CsFeF4 (P4/nmm): theory against experiment

Néel temperature: lab: 160 K | calculated: r2SCAN linear response, Monte Carlo 215 K; r2SCAN+U fit to orders, Monte Carlo 173 K